At the rev-vdW-DF2 level, the reaction MoCp(CO)2(NO)* → MoCp(CO)(NO)* + CO* on Mo(110) precovered with 9.1 NH per nm² (1.75 nm² cell) (remark: the layer has a lower arrangement that the search missed; the barrier may be too high, as the path starts above the reactants' lowest state) shows a breaking Mo-C bond distance at the TS of 2.95 angstrom, a magnitude of the imaginary frequency at the transition state in the rigid-slab approximation of 149 1/cm, a transition-state net Bader charge of the adsorbate of -2.60 e and a ZPE difference between transition state and initial state of -0.04 eV.